{"formula": "Cd2Mn2SeTe3", "sg": "P3m1", "case": "on the lattice of Cd2Zn2SeTe3", "xc": "GGA-PBEsol", "magnetic moment [μB/atom]": 1.25}
{"formula": "titanium tantalum palladium silicide (TiTaPd₂Si₂)", "sg": "Amm2, No. 38", "xc": "GGA-PBEsol", "Debye characteristic temperature from elastic data [K]": 276.2}
{"formula": "BiLi₂RbBr₃Cl₃", "sg": "P1, No. 1", "case": "(100)-plane biaxial strain: +1%", "xc": "r²SCAN+D3(BJ)", "theoretical minimum direct energy gap [eV]": 4.070}
{"formula": "lead sesquioxide (Pb₂O₃)", "sg": "P2₁/c, No. 14", "case": "+1% [100] uniaxial strain", "xc": "HSE", "theoretical bandgap [eV]": 1.98}